crystal & system & method & remark & minimum bond distance r$_{min}$(N–Al) [Å] & longest N–Al bond length [Å] & length of the N-Ru bond to the adsorbed species [Å] \\
\hline
clean AlN(10-10) & surface N atom (bonded to 3 Al, and to Ru of the adsorbate; level with the adsorbate-free surface's top heavy atom; one of 2 alike) beside intact adsorbed RuCp2, adsorbed at a surface density of 1.08 × 10¹⁴ per cm² & r²SCAN+rVV10 & partly dissociated, with a bond stretched by over 18% & 1.81 & 1.88 & 2.30 \\